## Mg3Ir4Al (P4/mmm, #123), 193Ir Mössbauer spectrum
DFT (r2SCAN) results
mean isomer shift against Ir metal: -0.27 mm/s

## Mg3Ir4Sn (Pmmm, #47), 193Ir Mössbauer spectrum
DFT (r2SCAN) results
mean isomer shift against Ir metal: -0.69 mm/s

## Fe5NiIr4 (P4/mmm, #123), 193Ir Mössbauer spectrum
DFT (r2SCAN) results
mean isomer shift against Ir metal: 0.41 mm/s

## ScTi2Ir9 (P4/mmm), 193Ir Mössbauer spectrum
DFT (r2SCAN) results
mean isomer shift against Ir metal: 0.72 mm/s

## HfIr3Ga2 (P4/mmm, #123), 193Ir Mössbauer spectrum
DFT (r2SCAN) results
mean isomer shift against Ir metal: -0.33 mm/s

## Ir3Zn22 (C2/m, #12), 193Ir Mössbauer spectrum
DFT (r2SCAN) results
mean isomer shift against Ir metal: -0.56 mm/s

## IrAlSi (Amm2, #38), 193Ir Mössbauer spectrum
DFT (r2SCAN) results
mean isomer shift against Ir metal: 0.94 mm/s

## ZrTi5Ir6 (Immm, #71), 193Ir Mössbauer spectrum
DFT (r2SCAN) results
mean isomer shift against Ir metal: 1.23 mm/s

## WIr2 (Pnma, #62), 193Ir Mössbauer spectrum
DFT (r2SCAN) results
mean isomer shift against Ir metal: 0.54 mm/s

## La3Ir3Si (C2/m, #12), 193Ir Mössbauer spectrum
DFT (r2SCAN) results
mean isomer shift against Ir metal: 1.71 mm/s

## Ta3WIr4 (Pmmm, #47), 193Ir Mössbauer spectrum
DFT (r2SCAN) results
mean isomer shift against Ir metal: 0.86 mm/s

## Sr2Ir4GaSn3 (P-4m2, #115), 193Ir Mössbauer spectrum
DFT (r2SCAN) results
mean isomer shift against Ir metal: -0.10 mm/s

## Ta4Ir5Ga (Pmmm), 193Ir Mössbauer spectrum
DFT (r2SCAN) results
mean isomer shift against Ir metal: 0.66 mm/s

## IrAsP (P21), 193Ir Mössbauer spectrum
DFT (r2SCAN) results
mean isomer shift against Ir metal: 0.12 mm/s

## ZrIr6Zn5 (Cmmm, #65), 193Ir Mössbauer spectrum
DFT (r2SCAN) results
mean isomer shift against Ir metal: -0.78 mm/s

## La8Ir5Ag (I-4, #82), 193Ir Mössbauer spectrum
DFT (r2SCAN) results
mean isomer shift against Ir metal: 2.90 mm/s

## UIrAl (P-62m, #189), 193Ir Mössbauer spectrum
DFT (r2SCAN) results
mean isomer shift against Ir metal: 2.07 mm/s

## Sr7Ir4O19 (P-1, #2), 193Ir Mössbauer spectrum
DFT (r2SCAN) results
mean isomer shift against Ir metal: 0.81 mm/s

## Ta2CoNiIr2Zn2 (P-4m2), 193Ir Mössbauer spectrum
DFT (r2SCAN) results
mean isomer shift against Ir metal: 1.33 mm/s

## HfMoIr6 (P4/mmm, #123), 193Ir Mössbauer spectrum
DFT (r2SCAN) results
mean isomer shift against Ir metal: 0.52 mm/s

## FeIr3Al4 (P4/mmm), 193Ir Mössbauer spectrum
DFT (r2SCAN) results
mean isomer shift against Ir metal: -0.35 mm/s

## La3Ir7Cu2 (R-3m, #166), 193Ir Mössbauer spectrum
DFT (r2SCAN) results
mean isomer shift against Ir metal: 1.04 mm/s

## Ti4FeIr5 (P4/mmm, #123), 193Ir Mössbauer spectrum
DFT (r2SCAN) results
mean isomer shift against Ir metal: 1.19 mm/s

## Rh2Ir9Pt (P4/mmm, #123), 193Ir Mössbauer spectrum
DFT (r2SCAN) results
mean isomer shift against Ir metal: 0.07 mm/s